{"compound": "GaSbO4", "space_group": "P-421m", "method": "r2SCAN+rVV10", "density ρ [g cm⁻³]": 6.62, "energy above the convex hull of competing phases [meV/atom]": -106, "cohesive energy [eV/atom]": 4.74, "experiment": "GaSbO4 (tetragonal, P42/mnm): density = 6.57 g/cm³ (powder, from lattice parameters, X-ray density)"}
{"compound": "NiMoN2", "space_group": "P63/mmc", "system": "(10-10) surface plane", "method": "r²SCAN", "surface energy per unit area [J m-2]": 2.7}
{"compound": "Cs2TlAs3P4", "space_group": "Cmc21", "method": "r²SCAN", "high-frequency dielectric constant ε_∞ (r2SCAN)": 6.05}
{"compound": "FeIr", "space_group": "Pm-3m", "method": "r2SCAN, harmonic", "frequency of the lowest-lying optic mode at the Brillouin-zone centre (r²SCAN, imaginary taken as negative) [cm-1]": 239, "r2SCAN wavenumber of the highest optical mode at Γ excluding the non-analytical term [cm-1]": 239, "r2SCAN frequency of the softest cell-doubling mode (imaginary shown as negative) [cm-1]": 45, "r2SCAN most negative phonon frequency (0 if no imaginary modes) [cm-1]": 0, "highest lattice vibrational frequency from the r2SCAN meta-GGA [cm-1]": 286, "average phonon frequency (r2SCAN) [cm-1]": 179}
{"compound": "MnCo3", "space_group": "P63/mmc", "method": "G0W0 from PBEsol", "electron lifetime at 2 eV (G0W0 on PBEsol) [fs]": 2.5, "inelastic mean free path λ for electrons at 2 eV from one-shot GW with a PBEsol starting point [nm]": 0.7, "inelastic mean free path λ for electrons at 5 eV from one-shot GW with a PBEsol starting point [nm]": 1.0, "inelastic lifetime τ of 2 eV holes from PBEsol-based G0W0 [fs]": 1.8, "hole inelastic mean free path at 2 eV (G0W0 on top of PBEsol) [nm]": 0.3, "ratio of majority-spin to minority-spin electron inelastic mean free paths at 2 eV (G0W0 on PBEsol)": 19.2}
{"compound": "Tl3Ta4O12", "space_group": "R-3m", "method": "r²SCAN", "B_0 [GPa]": 129}
{"compound": "LuVSe2", "space_group": "R-3m", "method": "r²SCAN", "formation enthalpy [eV/atom]": -1.3}
{"compound": "Tm4As3S3", "space_group": "P4mm", "system": "(110) surface plane", "method": "r²SCAN", "workfunction [eV]": 3.4}
{"compound": "PdPb2Bi2", "space_group": "P4/nmm", "method": "isotropic Eliashberg theory in PBEsol, with spin-orbit coupling", "superconducting critical temperature T_c (isotropic Migdal–Eliashberg, SOC included) [K]": 5.5}
{"compound": "LiVMoO6", "space_group": "R3", "method": "r2SCAN+rVV10", "formation enthalpy [eV/atom]": -2.3}
{"compound": "HgZnI4", "space_group": "I41cd", "system": "(110) surface", "method": "r²SCAN", "remark": "perhaps lowered by a distortion", "surface energy per unit area [J m-2]": 0.1}
{"compound": "Zr3BeB3N", "space_group": "R3m", "method": "r²SCAN", "shear modulus of elasticity [GPa]": 192, "tensile modulus [GPa]": 447}